Simulation summary

formula; symmetry; theory; remark; calculated band gap [eV]
triclinic Hf1 O12 Sn3 Zn4; P-1; HSE06; -; 3.6
KLiCu2Br4; I222; HSE06; -; 3.4
NiCuSn6; R-3; HSE06; -; 0.0
trigonal Ir2 La1 O6; P-31m; HSE06; doubtful; 0.4